{"compound": "Si₃H₈(ads) → SiH₃SiH₂SiH₂(ads) + H(ads) on Mo₃Si(110) (Si termination, F precoverage 14.8 nm⁻²)", "system": "cell cross-section 1.35 nm^2", "method": "harmonic transition-state theory on rev-vdW-DF2", "remark": "this method missed its lab check on clean surfaces' barriers; the layer has a lower arrangement that the search missed; the surface itself rearranges; counts from the reactant's rearranged layer; the top may be too high, as its layer is in a higher form than the reactant's; may include a further rebuilding of the surface; any barrier to entering the layer is left out", "log10 of the unblocked reaction probability per gas-surface encounter at 300 °C (no blocking by the layer)": -6.9}
{"compound": "the second transition state in the aqueous cleavage of the Si-O bond of SiF3-OSi(OH)3 (a cluster model of SiO2) by F⁻", "system": "1 further explicit water, etchant at 1 mol/L, associative path; at this point: Si-O forms", "method": "ωB97M-V/SMD//B3LYP-D4", "Wiberg bond order between the central Si and the leaving O": 0.64, "q_IAO(central Si) [e]": 2.03, "charge of the departing O atom in the intrinsic atomic orbital basis [e]": -1.03, "Si-O Wiberg bond order (forming bond)": 0.08}
{"compound": "bare Co(0001) facet", "system": "reaction OMe* → O* + CH3* (ligand's decomposition on a metal; following MeOH → OMe* + H), periodic surface cell, 0.84 nm²", "method": "r2SCAN+rVV10", "remark": "not checked against measurements", "energy barrier [eV]": 1.57, "reverse reaction barrier [eV]": 1.80}
{"compound": "a 6-atom Nb cluster on bare TaC(100)", "system": "lowest form found, unreacted with the surface", "method": "PBEsol", "remark": "the same calculation in r2SCAN+rVV10 missed its lab check", "island binding energy per atom with respect to well-separated adatoms (> 0 if bound) [eV]": 1.76, "single-atom removal energy, referenced to an isolated adatom on the surface [eV]": 2.57, "formation energy per metal atom (reference: bulk metal) [eV]": 0.86, "fragmentation energy into adsorbed clusters of 4 and 2 atoms [eV]": 1.53, "fragmentation energy into adsorbed clusters of 3 and 3 atoms [eV]": 3.28}
{"compound": "Ir(111) with no preadsorbed species", "system": "band of the skeletal bend at CH bonded to two C and Ru (mixed with the bend of CH bonded to two C and Ir; skeletal bend at Ru bonded to five C and three Ir; the higher in wavenumber of 2 such; 2 modes per cell) at the reacting site after the step RuCp2 → Ru(C5H5)* + C5H5*, supercell cross-section 1.0 nm²", "method": "r2SCAN+rVV10", "remark": "not checked against measurements; the product may have lower forms", "IR intensity per cell from the dynamic dipole normal to the surface [km/mol]": 4.0}
{"compound": "α-cristobalite SiO2(101) with 4.9 F per nm²", "system": "ligand transfer F* + GaCl3 → Cl* + GaFCl2, which hands Cl to a top Si atom (originally bonded to 3 O and 1 F), 1.63 nm² cell", "method": "RPBE//r2SCAN+rVV10", "remark": "r2SCAN+rVV10 missed its lab check on barriers; a higher saddle may lie on the way", "energy barrier from the adsorbed state [eV]": 1.32, "ΔE_TS (relative to the separated reactants) [eV]": 1.50, "E_a,rev (from the adsorbed products) [eV]": 0.50, "overall activation barrier including product desorption (maximum energy increase from any state to a subsequent one) [eV]": 1.50}
{"compound": "SiHCl₃* → SiHCl₂* + Cl* on Si-terminated C54-TiSi₂(111) with preadsorbed CH₃CH(CH₃)O at 4.4 nm⁻²", "system": "cell cross-section 1.36 nm^2", "method": "harmonic transition-state theory on optB88-vdW//rev-vdW-DF2", "remark": "the same calculation in rev-vdW-DF2 missed its lab check on clean surfaces' barriers; the layer has a lower arrangement that the search missed; the surface itself rearranges; counts from the reactant's rearranged layer; the search may have missed a lower arrangement of the layer; the barrier may be too low, as DFT didn't follow the whole path; a lower path may have been missed", "log10 of the unblocked reaction probability per gas-surface encounter at 300 °C (no blocking by the layer)": -13.8}
{"compound": "amorphous form of InGaZnO₄", "system": "Ga atom (bonded to 4 O; 3.34 Å from the defect) at interstitial H (charge -1; as H on metal; nearest metals Ga at 1.7 Å, Zn at 1.7 Å, Zn at 2.7 Å, Ga at 3.3 Å and Ga at 3.3 Å)", "method": "HSE06 on r2SCAN geometries", "remark": "such values missed their lab check; a learned potential made the glass; usually not the lowest form at this charge; includes a lasting rearrangement of the glass", "⁷¹Ga quadrupolar coupling constant C_Q [MHz]": -12.9}
{"compound": "aqueous oxidation of the Si-H bond of SiH-H on an edge of a ten-atom cage cut from silicon and capped with H, as on a (100) face (a cluster model of silicon) by ClO⁻", "system": "stepwise oxidative pathway, 1 M etchant, 3 added explicit waters", "method": "ωB97M-V/C-PCM//B3LYP-D4", "remark": "this method missed its lab check; in ωB97M-V/SMD it lies below a neighboring minimum, so is no barrier from that side", "Gibbs energy of activation Δ‡G for TS1 measured from the isolated reactants (formation of the Si-O bond, 25 °C) [kJ/mol]": 44.4}
{"compound": "sinoite (Si₂N₂O)", "system": "vanadium-on-Si substitution, charge -1, spin 1, about C1 symmetry, nucleus: Si with 1 O at 1.63 Å and 3 N at 1.67 to 1.74 Å, 3.0 Å from the atom with the most spin", "method": "HSE06", "remark": "the isotropic part lacks core polarization", "smallest-magnitude principal value of the ²⁹Si hyperfine tensor [MHz]": -10.1, "²⁹Si principal hyperfine coupling constant (intermediate in magnitude) [MHz]": -10.2, "largest-magnitude principal value of the ²⁹Si hyperfine tensor [MHz]": -12.6}
{"compound": "monoclinic ZrO2", "space_group": "P21/c", "system": "La on Zr's site next to La on Zr's site, charge -1, spin 1/2, about C1 symmetry", "method": "DD-PBE0 on HSE06 geometries", "remark": "this charge is never the stable one", "net unpaired spin on all lanthanum atoms combined [electrons]": 0.01, "net unpaired spin on all oxygen atoms combined [electrons]": 1.03, "net unpaired spin on all zirconium atoms combined [electrons]": -0.03}
{"compound": "Sc₂Al", "space_group": "P6₃/mmc, hexagonal", "system": "randomly distributed Al_Sc substitutional defects, 5.9 defects per 100 lattice sites, i.e. 9% of the Sc sublattice, static lattice, directionally averaged", "method": "PBEsol + Kubo-Greenwood", "residual resistivity ρ_0 [micro-ohm cm]": 131, "residual electrical resistivity normalized by defect concentration [μΩ cm per % of sites]": 22}
{"compound": "amorphous Ga-Zn oxide (Ga:Zn = 1:5)", "system": "O atom (neighbours Ga at 1.89 Å (which has 4 O), Zn at 1.96 Å (4 O), Zn at 2.08 Å (5 O), Zn at 2.23 Å (4 O)), defect-free, quenched sample 3, 1 eV broadening, energy scale calibrated to ZnO's measured peak", "method": "r2SCAN with a full core hole", "remark": "not checked against measurements; a learned potential made the glass", "O K-edge XAS peak cross-section (1st of 2 peaks) [Mb]": 1.37, "O K-edge XANES peak height (absolute cross section, 2nd of 2 peaks) [Mb]": 0.43}
{"compound": "alpha-Al₂O₃", "system": "C–La defect pair (C_O–La_Al), charge +1, spin 1/2, about C1 symmetry, nucleus: Al with 4 O at 1.75 to 2.14 Å and 1 C at 1.94 Å, 1.94 Å from the atom with the most spin", "method": "DD-PBE0 on HSE06 geometries", "remark": "this charge is never the stable one; the sign means little, as η is near 1", "²⁷Al nuclear quadrupole coupling constant (NQCC) [MHz]": -9.83}
{"compound": "fluorinated bixbyite In₂O₃(111) (F: 10.1 nm⁻²)", "system": "etch step *InF3 + *O + HF(g) + H2O(g) → *InF3-F + *O-H + H2O(g) (HF splitting its H-F bond over InF3 and O, with H2O as the proton's relay), at a site with one In that starts bonded to O at 2.09, O at 2.17, O at 2.29, F at 2.11, F at 2.16 and F at 2.24 Å, 1.78 nm² cell", "method": "rev-vdW-DF2//r2SCAN+rVV10", "remark": "not checked against measurements; the surface has many forms, and lower ones may exist", "coadsorption energy E_coads of both reactant molecules (negative = bound) [eV]": -1.74}
{"compound": "Nb2N", "space_group": "P-31m", "system": "Cd migration by the vacancy mechanism, on Nb's site, paired with a vacancy of Nb, rich limits set by the pure elements or spontaneous vacancies, ignoring other compounds", "method": "RPBE on r2SCAN geometries", "remark": "the same calculation in r2SCAN missed its lab check; diffusion in real samples may be far faster", "diffusion activation energy at the equilibrium vacancy concentration under Nb-rich conditions [eV]": 5.56, "diffusion activation energy at the equilibrium vacancy concentration under N-rich conditions [eV]": 4.34}
{"compound": "the reaction AlH(CH3)2* → AlH(CH3)* + CH3* on Al/Ir-terminated IrAl(110) precovered with 2.9 PF3 per nm²", "system": "1.02 nm² cell", "method": "harmonic transition-state theory on r2SCAN+rVV10//rev-vdW-DF2", "remark": "the same calculation in rev-vdW-DF2 missed its lab check on clean surfaces' barriers; a bond is so stretched that an adsorbate may be little more than its pieces; the layer rearranges into a higher form than its reference, and a lower one may exist", "lg(k_fwd/s⁻¹) at 200 °C": 9.3, "lg(k_fwd/s⁻¹) at 300 °C": 9.9, "lg(k_fwd/s⁻¹) at 400 °C": 10.3, "log10 of the backward rate constant in site⁻¹ s⁻¹ at 300 °C and unit coverages": 5.4}
{"compound": "clean β-Ga₂O₃(010) surface", "system": "O atom (bonded to C, and to 2 Ga of the surface) of intact adsorbed HCOOH, adsorbate coverage of 0.73 per nm²", "method": "HSE06 ΔSCF on r2SCAN+rVV10 geometries", "remark": "its lab check passed, but had no case like this; the surface is metastable, as it has a lower form; at best metastable, as a reacted form is lower; a bond of the surface opens", "O 1s core ionization energy (relative to the vacuum level of the surface with no adsorbate, calibrated using one experimental peak) [eV]": 537.41, "binding energy offset of the oxygen 1s photoemission peak from the substrate's own peak [eV]": 1.12}
{"compound": "amorphous mixed oxide of indium, gallium and zinc in the atomic proportions 1:1:2", "system": "O atom (bonded to 3 In and 1 Zn; to 3 In without the defect; 3.35 Å from the defect) at interstitial H (charge -1; as a hydroxyl; nearest metals Zn at 2.5 Å, Zn at 2.6 Å, Ga at 2.7 Å, In at 2.9 Å and Zn at 3.0 Å)", "method": "r2SCAN", "remark": "such values missed their lab check; a learned potential made the glass; metals trap two of the electrons, and in HSE06 such forms are almost never as stable as charge +1; includes a lasting rearrangement of the glass", "¹⁷O quadrupole coupling C_Q (eQV_zz/h) [MHz]": 1.98, "asymmetry η_Q of the quadrupole coupling tensor": 0.69}
{"compound": "zinc-blende GaAs", "space_group": "F-43m", "system": "interstitial Au, charge +1, no free-carrier scattering, 1e20 defects/cm³", "method": "r2SCAN + T-matrix and Boltzmann transport", "remark": "this method missed its lab check on dopants that give free carriers; the defect's scattering is probably a little low", "phonon thermal conductivity at 300 K including only the defect's force-constant perturbation and not its mass [W/mK]": 19.6}
{"compound": "amorphous In-Ga mixed oxide with a molar In-to-Ga ratio of 1:1", "system": "Ga atom (bonded to 4 O; 3.66 Å from the defect) at an O vacancy holding one H (charge +1; as H on metal; the missing O was bonded to 3 Ga; nearest metals Ga at 1.7 Å, Ga at 2.0 Å, Ga at 2.3 Å, Ga at 3.3 Å and In at 3.5 Å)", "method": "HSE06 on r2SCAN geometries", "remark": "such values missed their lab check; a learned potential made the glass", "⁷¹Ga quadrupolar coupling constant C_Q [MHz]": 13.4}
{"compound": "HfZrO₄", "space_group": "Pc, monoclinic", "system": "Mg–Ta defect pair (Mg_Hf–Ta_Hf), ordered alloy, ground-state structure in each charge state", "method": "HSE06", "remark": "not checked against measurements", "(0/-1) acceptor level above the valence band [eV]": 0.96, "pressure coefficient of the (0/-1) charge transition level with respect to the valence band edge [meV/GPa]": 2, "pressure coefficient of E_C − ε(0/-1) [meV/GPa]": 9}
{"compound": "a free-standing (10-10) film of 4 cation layers cut from hexagonal (P-3m1) La2O3", "system": "indexed on a 3.9 × 3.9 × 6.1 Å cell, 2×1 cell, with 5 H2O taken up on each face per 48 Å² cell", "method": "r2SCAN on r2SCAN+rVV10 geometries", "remark": "not checked against measurements", "energy relative to bulk hexagonal (P-3m1) phase and free H₂O at 0 K [meV per cation]": -410.2}
{"compound": "amorphous In-Zn oxide (In:Zn = 1:3)", "system": "Zn atom (bonded to 4 O; 3.67 Å from the defect) at an O vacancy (charge 0; the missing O was bonded to 2 In and 2 Zn; nearest metals Zn at 1.8 Å, In at 2.2 Å, In at 2.2 Å, Zn at 2.4 Å and Zn at 3.1 Å)", "method": "LAK on r2SCAN geometries", "remark": "such values missed their lab check; a learned potential made the glass; it may ionize in a larger cell", "⁶⁷Zn quadrupole coupling constant (C_Q) [MHz]": -19.4}
{"compound": "Si-N bond breaking by H2O (H₃PO₄-assisted, aqueous, Si3N4 cluster model Si(NH₂)₃-NHSiH₃)", "system": "3 additional explicit H₂O, etchant at 1 mol L⁻¹, alternative pathway (associative) rather than the lowest found", "method": "LC-ωPBE-D3(BJ)/SMD//B3LYP-D4", "remark": "this method missed its lab check; ωB97M-V's Si-N barriers are far below those from measured etch rates", "maximum Gibbs energy rise from the reactants or any minimum to a later transition state at 25 °C [kJ/mol]": 40.2}
{"compound": "otherwise hydrogen-saturated 2×1 silicon (001) surface", "system": "band of the antisymmetric Si-H stretch of SiH3 bonded to Si (2 modes per cell) at the reacting site after the step SiH3Cl(g) → SiH3* + Cl* (at the two atoms of one dimer (bare Si and bare Si)), supercell cross-section 2.4 nm²", "method": "PBEsol", "remark": "the product may have lower forms", "average bond length for the stretching mode [Å]": 1.499}
{"compound": "reaction Rh(acac)(cod)* → Rh(acac)* + cod* on Rh(111) precovered with 5.7 NH per nm²", "system": "1.57 nm² cell, acac: acetylacetonate, cod: 1,5-cyclooctadiene", "method": "rev-vdW-DF2", "remark": "this method missed its lab check on clean surfaces' barriers; the clean surface's value is doubtful; only an estimate, as no saddle converged; it binds differently on the clean surface", "transition-state destabilization relative to the clean surface, both energies referenced to the gas (positive = less stable) [eV]": 1.83}
{"compound": "aqueous-phase peracetic acid oxidation of the Ge-Sn bond in a Ge(OH)₃-SnH₃ cluster representing GeSn", "system": "3 additional explicit water molecules, 1 M etchant, stepwise oxidation, alternative to the lowest pathway found", "method": "r2SCAN-D4/SMD//B3LYP-D4", "remark": "this method missed its lab check", "maximum Gibbs energy rise from the reactants or any minimum to a later transition state at 25 °C [kJ/mol]": 81.4}
{"compound": "cubic diamond (C)", "system": "B–C defect pair (B_C–Cᵢ), lowest formation energy configuration for each q", "method": "r2SCAN", "remark": "the spin is unsure", "(0/-1) acceptor level above the valence band [eV]": 1.80, "pressure coefficient of the (0/-1) charge transition level with respect to the valence band edge [meV/GPa]": 6, "pressure coefficient of E_C − ε(0/-1) [meV/GPa]": -1}
{"compound": "H₃PO₄-promoted Si–O hydrolysis in water of Si(CH₃)₃-OH (a cluster model of low-k organosilicate glass)", "system": "3 extra explicit H2O, [etchant] = 1 M, associative pathway", "method": "ωB97M-V/SMD//B3LYP-D4", "remark": "this method missed its lab check", "ΔE‡_elec(gas) contribution to ΔG‡ (25 °C) [kJ/mol]": -0.8, "ΔΔG‡_solv (continuum model, 25 °C) [kJ/mol]": 16.2, "zero-point energy contribution to the Gibbs free energy of activation at 25 °C [kJ/mol]": 9.1, "thermal enthalpy contribution to the Gibbs free energy of activation at 25 °C [kJ/mol]": 0.0, "entropic barrier −TΔS‡ at 25 °C [kJ/mol]": 52.2}
{"compound": "gaseous SiHMe3", "system": "name: trimethylsilane", "method": "G0W0@ωB97X-D3(BJ)//ωB97X-D3(BJ)", "negative of the energy of occupied level 1 relative to vacuum, counted from the highest, degenerate levels grouped [eV]": 11.1, "negative of the energy of occupied level 2 relative to vacuum, counted from the highest, degenerate levels grouped [eV]": 11.4, "negative of the energy of occupied level 3 relative to vacuum, counted from the highest, degenerate levels grouped [eV]": 13.7, "negative of the energy of occupied level 4 relative to vacuum, counted from the highest, degenerate levels grouped [eV]": 13.9, "negative of the energy of occupied level 5 relative to vacuum, counted from the highest, degenerate levels grouped [eV]": 14.4, "negative of the energy of occupied level 6 relative to vacuum, counted from the highest, degenerate levels grouped [eV]": 14.7}
{"compound": "Ni in place of Cu at a Σ5 symmetric tilt grain boundary in FCC Cu (boundary plane (310), tilt axis [001])", "system": "1 Ni per 0.20 nm² of GB, tension ⊥ GB, 0 K, fixed lateral cell, 40-site bicrystal, min. lateral size 3.6 Å, GB–GB distance 12 Å, ε = 0 at the clean bicrystal's length", "method": "r2SCAN", "remark": "the boundary hardly binds this guest, so it's unlikely to reach this coverage", "length of the Cu–Cu bond that lengthens most under the load, at 0% strain [Å]": 2.93, "radius of the largest empty sphere between nuclei at 0% strain [Å]": 2.0}